Computed values

| Crystal | Space group | System | Functional | Remark | Result |
|---|---|---|---|---|---|
| short-circuited metal-insulator-metal stack (metal: Mo(110), insulator: wurtzite Al0.67Sc0.33N(0001)) | - | 8 cation planes thick, ordered alloy with zigzag chains of the rarer cation, bcc Mo strained to fit the film, abrupt single-domain model, with Nb in place of the metal of the electrode's first plane at its top interface, polarized toward the top interface, planes counted from the interface that the polarization points away from | r²SCAN+rVV10 | not checked against measurements | out-of-plane polar cation-anion offset in cation plane 1 0.54 Å; out-of-plane polar cation-anion offset in cation plane 2 0.51 Å; out-of-plane polar cation-anion offset in cation plane 3 0.51 Å; out-of-plane polar cation-anion offset in cation plane 4 0.52 Å; out-of-plane polar cation-anion offset in cation plane 5 0.52 Å; out-of-plane polar cation-anion offset in cation plane 6 0.51 Å |
| fully strained Al0.25Ga0.75N epilayer on GaN(0001) | - | N atom (bonded to 3 Ga at 1.91 to 1.95 Å and 1 Al at 1.92 Å; 2.3 Å from the defect's centre; 6.1 Å into the Al0.25Ga0.75N from the interface at the Ga face (0001) of GaN) at interstitial H (charge -1; 4.8 Å into the Al0.25Ga0.75N from the interface at the Ga face (0001) of GaN) in a stack | r²SCAN ΔSCF on HSE06 geometries | atoms' shifts narrowly missed their lab check; one small model of the interface; the alloy is an ordered stand-in | core-level N 1s binding-energy shift (relative to the same atom without the defect) -0.54 eV |
| O2 adsorbed on bare Au(111) | - | coverage 0.86 per nm², intact | rev-vdW-DF2 | the same calculation in r2SCAN+rVV10 missed its lab check; the real surface's reconstruction is left out | adsorption energy (negative if bound) -0.11 eV |
| Ru(0001) without adsorbates | - | one impact of a neutral 35 eV Ar atom, θ = 0° from the surface normal, impact parameter b = 0.77 Å (Ru, top layer) and 1.30 Å (Ru, depth 2.0 Å), T_slab = 0 K, depth = 0 at the topmost host atom, negative above | r²SCAN molecular dynamics | one trajectory, not a mean | distance from the projectile to its nearest atom (at 29.5 fs) 1.69 Å; distance from the projectile to its nearest atom (at 38.6 fs) 1.81 Å; distance from the projectile to its nearest atom (at 56.1 fs) 2.58 Å; distance from the projectile to its nearest atom (at 64 fs) 2.98 Å; distance from the projectile to its nearest atom (at 71.7 fs) 3.28 Å; distance from the projectile to its nearest atom (at 87.1 fs) 4.14 Å |
| gaseous GaH2(OiPr) | - | name: dihydrido(isopropoxo)gallium | G0W0@ωB97X-D3(BJ)//ωB97X-D3(BJ) | not checked against measurements | binding energy of occupied level 14 (counted from the highest, with levels of like energy grouped) 24.3 eV; binding energy of occupied level 15 (counted from the highest, with levels of like energy grouped) 26.5 eV; binding energy of occupied level 16 (counted from the highest, with levels of like energy grouped) 30.2 eV |
| a-LaAlO3 | - | one Kr atom, diffusion bottleneck in a single cell, its center 1.93 Å from the closest atom of the guest-free glass, closest contact d(Kr–O) = 2.66 Å | r²SCAN+rVV10 | a learned potential made the glass; bonds of the glass change | length of the hop over the barrier 0.8 Å; largest net move of an atom of the glass in the hop over the barrier 2.9 Å; barrier of that single hop from its shallower side (at coarser settings) 0.71 eV; barrier of that single hop from its deeper side (at coarser settings) 0.88 eV |
| rock salt AlN with Zn on 12.5% of the cation sites and Sn on 12.5% of the cation sites | - | stress-free, one quasi-random Al36Zn6Sn6N48 cell | r²SCAN+rVV10 | - | mean Bader charge of Al 2.53 e; mean Bader charge of Sn 2.27 e; mean Bader charge of Zn 1.20 e; mean Bader charge of N -2.33 e |
| TiI4 adsorbed on Al-terminated γ-TiAl(110) precovered with 17.5 Al per nm² | - | periodic surface cell of 1.37 square nanometres | r²SCAN+rVV10//rev-vdW-DF2 | the same calculation in rev-vdW-DF2 missed its lab check on clean surfaces; the energy of spin polarization is rev-vdW-DF2's; an adsorbed state may be short-lived; it may split as it lands; the slab's lower magnetic state isn't used; it binds differently on the clean surface | change in adsorption energy from the clean surface (positive if weaker) -1.32 eV |
| hexagonal gallium nitride | P63mc | PKA on the Ga sublattice, wurtzite, coordinated by 4 N, 192-atom supercell at 0 K, recoil direction about 3° from [0001] and 3° from the direction to a bonded neighbor, impact parameter 0.1 Å with the N atom 1.9 Å ahead, single trajectory at a recoil energy of 42.8 eV | RPBE on r²SCAN geometries | not checked against measurements | potential energy over the perfect crystal's (at the trajectory's highest frame) 31.60 eV |
| cubic zinc telluride | - | vacancy–vacancy complex (V(Te)–V(Zn)), lowest-energy configuration for each charge state | DFT (r2SCAN) | not checked against measurements | lowest principal value of the elastic dipole (positive if it expands the crystal) (charge -2, Fermi level at the valence band top) -14.5 eV; middle principal value of the elastic dipole (positive if it expands the crystal) (charge -2, Fermi level at the valence band top) -8.7 eV; highest principal value of the elastic dipole (positive if it expands the crystal) (charge -2, Fermi level at the valence band top) -7.2 eV |
| cubic purple plague | Fm-3m | substitutional vanadium on the Au site, rich limits from the elemental reference phases or the onset of spontaneous vacancy formation, neglecting secondary compound phases | optB86b-vdW on r²SCAN geometries | not checked against measurements | solution energy (Au-rich, V from bulk V) 3.36 eV; solution energy (Al-rich, V from bulk V) 2.04 eV |
| reaction Rh(EtCp)(cod)* + O* → Rh(cyclo[C(CHCH3)CHCHCHCH])(cod)* + OH* on Rh(100) | - | cod: 1,5-cyclooctadiene | harmonic transition-state theory on RPBE//rev-vdW-DF2 | an adsorbed state has a lower form, perhaps behind a barrier | log10 of the forward rate constant in s⁻¹ (200 °C, per site at unit coverages) 3.8; log10 of the forward rate constant in s⁻¹ (300 °C, per site at unit coverages) 5.2; log10 of the forward rate constant in s⁻¹ (400 °C, per site at unit coverages) 6.2 |
| otherwise unpassivated Si(001)-(2×1) | - | reaction F* + H* → HF(g) (recombinative desorption) at the two atoms of one dimer (Si-F and Si-H), 2.36 nm² simulation cell | rev-vdW-DF2//r²SCAN+rVV10 | not checked against measurements | reaction energy (to the separated products) 2.81 eV |
| CHCNH2 adsorbed on Al/Cu-terminated θ-CuAl2(101) | - | - | rev-vdW-DF2 | this method missed its lab check | adsorption energy (negative if bound) -2.52 eV; formation energy (against CH4(g), NH3(g) and H2(g)) 2.57 eV |
| dangling bond of O3≡Si• type near the Si(110)/SiO2 interface | - | 4.3 Å into the amorphous SiO2 from interface 2, total charge 0, reaction: Si-H + HCl → Si-Cl + H2 | r²SCAN+rVV10 + transition-state theory with a kT/h prefactor | one path at one site in one model; not checked against measurements | log10 of the zero-point-corrected reverse rate per second (at 125 °C) -19.0; log10 of the zero-point-corrected reverse rate per second (at 400 °C) -5.7 |
| bare, unpassivated (001) surface of the monoclinic polymorph of HfO2 | - | Cl atom (bonded to 2 Hf of the surface; Cl-surface Hf 2.54 to 2.76 Å) of reacted Si2Cl6 (split into Cl4Si2 (on O) and 2 × Cl (on Hf)), surface coverage 0.95 nm⁻² | HSE06 ΔSCF on r²SCAN+rVV10 geometries | its lab check passed, but had no case like this; the surface is metastable, as it has a lower form; other products may be lower | core-level Cl 2p3/2 binding energy (from the vacuum level of the adsorbate-free surface, calibrated to one measured line) 203.59 eV |
| 4H-silicon carbide | - | C–Si complex (C(Si)–Si(C)), 4H polytype, charge +1, spin 1/2, on the hexagonal site of C and the quasi-cubic site of Si, about Cs symmetry, nucleus: Si with 1 C at 1.84 Å and 3 Si at 2.21 to 2.27 Å, part of the defect and with the most spin | DD-PBE0 on HSE06 geometries | - | net spin on the atom (in its Voronoi cell) 0.257 electrons |
| Nb substituting for Rh at the Σ3 (111)[1-10] symmetric tilt grain boundary in CsCl-type RhAl | - | one solute atom per 0.61 nm² | RPBE | not checked against measurements; the fracture surfaces are metastable | Rice-Wang change in the work of separation per solute atom (negative if embrittling) (solute at its most stable site on either fracture surface) -0.12 eV |
| Ge diffusion along the Σ5(310)[001] symmetric tilt GB in bcc Mo | - | - | DFT-PBEsol | the same calculation in r2SCAN missed its lab check | activation energy including any defect formation (along [001]) 2.18 eV; activation energy including any defect formation (along [1-30]) 2.18 eV; activation energy in the easiest direction minus the bulk's -1.86 eV; activation energy in the easiest direction minus the bulk's, plus the segregation energy -2.40 eV |
| anatase (titanium dioxide) | - | Ti monovacancy, μ_tot(q = 0) = 2 μB, μ_tot(q = -1) = 1 μB, q = 0 in a metastable atomic configuration | HISS + one-dimensional multiphonon theory with HSE06 coupling | one charge is never the lowest (negative U); one vibration describes it poorly; the carrier changes its orbital on the way; other routes probably dominate; such values missed their lab check badly, and real capture can be far faster | direct multiphonon capture cross-section at 300 K (electron capture at charge 0) 1.8e-20 cm² |
| 1L-HfSe2 on polar 1L-In2Te3 (α-In2Se3 type) | - | (2×2)/(√3×√3)R30° supercell, polar layer strained to match, polarization pointing away from HfSe2 on its octahedral side | optB86b-vdW | not checked against measurements | valence band offset (HfSe2's edge minus the polar layer's) 0.023 eV; valence band edge of HfSe2 relative to the vacuum below the polar layer -4.686 eV; conduction band offset (HfSe2's edge minus the polar layer's) -0.157 eV; conduction band edge of HfSe2 relative to the vacuum below the polar layer -4.214 eV |
| amorphous Ga-Zn oxide (Ga:Zn = 1:1) | - | O atom (bonded to 1 Ga and 2 Zn; 2.98 Å from the defect) at interstitial H (charge -1; as H on metal; nearest metals Zn at 1.7 Å, Zn at 1.7 Å, Zn at 2.8 Å, Zn at 3.1 Å and Ga at 3.2 Å) | DFT (r2SCAN) | not checked against measurements; a learned potential made the glass; usually not the lowest form at this charge; without the cell's charged background, about 0.2 eV higher per unit of positive charge; with the core hole its sign may differ | initial-state O 1s binding-energy shift (relative to its element's mean in the defect-free film) -0.28 eV; initial-state O 1s binding-energy shift (relative to the same atom without the defect) -0.07 eV |
| OH-terminated α-Al2O3(0001) with a bridging-OH coverage of 15.3 per nm² | - | reaction (O)2AlMe* + H2O → (O)2Al(OH)* + CH4 (co-reactant's ligand exchange; following O-H* + AlMe3 → O-AlMe2* + CH4 and then O-H* + O-AlMe2* → (O)2AlMe* + CH4; the grafted Al is bonded to two O and one OH of the surface), 1.37 nm² simulation cell | RPBE//r²SCAN+rVV10 | r2SCAN+rVV10 missed its lab check on barriers | activation barrier (from the adsorbed state) 1.21 eV; transition-state energy (relative to the separated reactants) 0.93 eV; reverse barrier (from the adsorbed products) 2.28 eV |
| Ir(111), with a quarter layer of O in fcc hollows (2×2) | - | Ru atom (in C7H9Ru; bonded to 5 C, and to O and 3 Ir of the surface) of the adsorbed product of the step Ru(EtCp)2 → Ru(EtCp)* + EtCp*, coverage 0.98 per nm² | r²SCAN on r²SCAN+rVV10 geometries | the product may have lower forms | Bader charge of Ru (ground state) 0.66 e; Bader charge of Ru (with the core hole, counting its charge) 0.32 e; adsorbate's gain of Bader electrons with the core hole (which overstates the charge transfer) 1.15 |
| amorphous In-Ga oxide (In:Ga = 1:5) | - | In atom (neighbours O at 2.05, 2.11, 2.14, 2.14, 2.25 and 2.48 Å; nearest metal Ga at 3.11 Å), defect-free, quenched sample 6 | LAK ΔSCF on r²SCAN geometries | not checked against measurements; a learned potential made the glass | core-level In 3d binding-energy shift (relative to its element's mean in the defect-free film) 0.05 eV |
| gas-phase dissociative ionization e⁻ + PtCl2(cod) → PtCl2⁺ + cod + 2 e⁻ | - | cod: 1,5-cyclooctadiene | B2GP-PLYP-D3(BJ)//ωB97X-D3(BJ) | not checked against measurements | thermochemical threshold energy at 0 K 14.19 eV |
| uncovered (111) face of copper | - | Si atom (bonded to N and 3 C) of intact adsorbed SiMe3(NH2), surface coverage 1.14 nm⁻² | PBEsol ΔSCF on r²SCAN+rVV10 geometries | its lab check passed, but had no case like this; the hole is probably overscreened in this small cell | core-level Si 2p3/2 binding energy (from the Fermi level, calibrated to one measured line) 101.05 eV |
| N diffusion along the coincidence-site-lattice interface between Ir(111) and O-terminated α-quartz SiO2(0001) | - | 13:4 surface unit cells, twist angle 13.9°, in-plane strain in SiO2 of -0.4% and -0.4% | DFT (r2SCAN) | this method missed its lab check; an idealized interface; some host atoms leave their sites in the lowest form | energy of the interstitial N above the most stable state of N there 0.00 eV |
| N dangling bond (backed by two Si) near the interface of Si3N4 on the polar faces of Al0.25Ga0.75N | - | 2.7 Å into the amorphous Si3N4 from interface 1, the metal face, (0001), of Al0.25Ga0.75N against Si3N4, total charge +1, reaction: among the atoms of N-H + H on an anion, a step that breaks Al-H, N-H and N-H and forms H-H and N-H | hybrid DFT (HSE06) | one path at one site in one model; not checked against measurements | energy of the initial state relative to the neutral dangling bond alone, H2 in the gas and a hole at the valence edge of Al0.25Ga0.75N -4.31 eV; energy of the final state relative to the neutral dangling bond alone, H2 in the gas and a hole at the valence edge of Al0.25Ga0.75N -4.19 eV |
| a-InGaZnO (In:Ga:Zn = 1:4:1) | - | Ga atom (bonded to 4 O; 3.14 Å from the defect) at an O vacancy holding one H (charge -1; as H on metal; the missing O was bonded to 1 In and 3 Ga; nearest metals Ga at 1.8 Å, Ga at 2.0 Å, In at 2.5 Å, Ga at 2.5 Å and Ga at 3.1 Å) | HSE06 on r²SCAN geometries | such values missed their lab check; a learned potential made the glass; metals trap two of the electrons, and in HSE06 such forms are almost never as stable as charge +1 | quadrupole coupling C_Q of ⁷¹Ga 23.4 MHz |
| zincblende gallium arsenide | - | substitutional Ir on the Ga site, charge 0, spin 1, about Cs symmetry, nucleus: Ga with 4 As at 2.45 Å, 4.05 Å from the atom with the most spin, mean of 2 alike | PBEsol on HSE06 geometries | the ground state is unsure | net spin on the atom (in its Voronoi cell) 0.030 electrons |
| a free-standing (001) film of 6 cation layers cut from monoclinic (P21/c) ZrO2 | - | 2×1 cell, bare, doped with 2 N for O and 1 O vacancy per 54 Å² cell, dopants in the middle layers | one-shot HSE06 on r²SCAN+rVV10 orbitals and geometries | not checked against measurements; the doped film is only metastable; the k-mesh can miss a band edge | ionisation energy (face with the higher vacuum level) 8.33 eV; ionisation energy (face with the lower vacuum level) 8.18 eV; electron affinity (face with the higher vacuum level) 3.85 eV; electron affinity (face with the lower vacuum level) 3.70 eV; calculated band gap (counting any surface states) 4.5 eV |